First-principles data

Compound; Symmetry; Case; Theory; Result
V2IrC; P63/mmc; -; r²SCAN; enthalpy of formation -0.65 eV per atom
MnRbCl2Br; I4/mcm; neutral Mn monovacancy, 40-atom cell; r2SCAN+rVV10; "net spin magnetisation per cell 3 Bohr magnetons; highest spin moment of any atom 4.500 Bohr magnetons"